Calculated properties

DFT-r2SCAN gives C4H12Br4FeP [F-43m] (at 0.5 GPa) a total magnetic moment per atom of 0.23 μB/atom. DFT-PBEsol gives Li₂MnZrSe₄ [No. 10] (FM) a total magnetic moment per atom of 0.60 μB/atom. SOGGA11 predicts that Co₅NiSn₆ [No. 65] has a total magnetic moment per atom of 0.17 μB/atom. PBEsol+SOC gives Cs₃RbRhO₄ [No. 8] a total magnetic moment per atom of 0.33 μB/atom. SOGGA gives Mn8Te3Se5 [Cm] (remark: not the ground state) a total magnetic moment per atom of 1.49 μB/atom. DFT-r2SCAN predicts that Ba2ScVO6 [Fm-3m] has a total magnetic moment per atom of 0.00 μB/atom. DFT-PBEsol gives Sc₂Ru₃Co [No. 166] (ε_[0001] = +1%, uniaxial) a total magnetic moment per atom of 0.07 μB/atom. PBEsol+U gives Zn4MnSe4Te [I-4] a total magnetic moment per atom of 0.50 μB/atom. DFT-r2SCAN gives Ca2NiN2 [I4/mmm] (+2.4% shear strain between [001] and [110]) a total magnetic moment per atom of 0.00 μB/atom. DFT-PBEsol gives Mn₃Fe₃Co₂Ni₄ [No. 10] a total magnetic moment per atom of 2.05 μB/atom. HSE12s gives Co₂CrGaO₆ [No. 146] a total magnetic moment per atom of 0.30 μB/atom. DFT-r2SCAN predicts that TlFeCl₆ [No. 148] has a total magnetic moment per atom of 0.63 μB/atom. PBEsol+SOC gives RuRhCo4 [C2/m] a total magnetic moment per atom of 1.33 μB/atom. TASK predicts that EuFCl [P4/nmm] (+2% uniaxial strain along [001]) has a total magnetic moment per atom of 2.33 μB/atom. DFT (LDA) gives URh₂Ga₂ [No. 69] a total magnetic moment per atom of 0.00 μB/atom. PBEsol+U+SOC gives RbFeO₆I [No. 149] (at 20 GPa) a total magnetic moment per atom of 0.22 μB/atom. MS-B86bl predicts that Fe₄NiAl₂ [No. 166] (at 2 GPa) has a total magnetic moment per atom of 1.19 μB/atom. DFT-PBEsol predicts that MgLa₃Ce₃Sn [No. 115] has a total magnetic moment per atom of 0.30 μB/atom. r2SCAN+rVV10 gives MoNi3 [R-3m] (on the lattice of MoPd3) a total magnetic moment per atom of 0.54 μB/atom. vdW-DF-C09 gives CdRhF₆ [No. 148] a total magnetic moment per atom of 0.11 μB/atom. WC predicts that ZrMnGaC [No. 187] (constrained to the TiMnGaC lattice) has a total magnetic moment per atom of 0.23 μB/atom. r2SCAN+D3(BJ) predicts that W₃VSe₈ [No. 187] ((10-10) biaxial strain, ε = +1.6%) has a total magnetic moment per atom of 0.08 μB/atom. DFT-r2SCAN predicts that TaCrIrNi [No. 47] has a total magnetic moment per atom of 0.57 μB/atom. DFT-r2SCAN gives Co₂Ni₂SnSi [No. 26] a total magnetic moment per atom of 0.43 μB/atom. DFT-PBEsol gives Na₂MnS₂ [No. 72] (constrained to the Na₂CoS₂ lattice) a total magnetic moment per atom of 0.98 μB/atom. DFT (LDA) predicts that FePt₂Zn [No. 123] ((001) biaxial strain, ε = -1.2%) has a total magnetic moment per atom of 0.81 μB/atom. DFT (LDA) predicts that Mn₂Fe₃Al₄ [No. 164] has a total magnetic moment per atom of 0.59 μB/atom. LAK gives Ta2Mn3Al [P4/mmm] a total magnetic moment per atom of 0.94 μB/atom. DFT-r2SCAN predicts that CsTmS₂ [No. 166] ((0001) biaxial strain, ε = +2%) has a total magnetic moment per atom of 0.50 μB/atom. DFT-PBEsol predicts that Pt2Cu2Mn [R-3m] (on the lattice of Pt2Cu2Al) has a total magnetic moment per atom of 0.73 μB/atom. LMBJ predicts that MgMnSe2 [P-4m2] has a total magnetic moment per atom of 1.25 μB/atom. PBEsol+SOC predicts that CrNiGe [No. 194] (remark: not the ground state) has a total magnetic moment per atom of 0.62 μB/atom.